Calculated properties

Ca5Ge3 (I4/mcm) / DFT-r2SCAN / mean Bader charge on calcium atoms: 1.32 e / mean Bader charge on germanium atoms: -2.20 e
AlVHf (No. 74) / DFT-r2SCAN / mean Bader charge on hafnium atoms: 0.97 e / mean Bader charge on vanadium atoms: -0.20 e / mean Bader charge on aluminum atoms: -0.77 e
Sc3Au2In (P-3m1) / DFT-r2SCAN / mean Bader charge on scandium atoms: 1.55 e / mean Bader charge on gold atoms: -1.99 e / mean Bader charge on indium atoms: -0.67 e
PaInTl2Cl8 (No. 10) / r2SCAN+rVV10 / mean Bader charge on thallium atoms: 0.75 e / mean Bader charge on indium atoms: 0.84 e / mean Bader charge on protactinium atoms: 2.65 e / mean Bader charge on chlorine atoms: -0.62 e